cadmium mercury telluride Cd3HgTe4 (space group Pmm2) | DFT-LDA | calculated smallest direct gap 0.158 eV [expt.: Cd0.75Hg0.25Te (alloy, F-43m): optical gap 1.15 eV (film, electrodeposited as x = 0.72, annealed at 300 C with Hg loss, optical absorption)]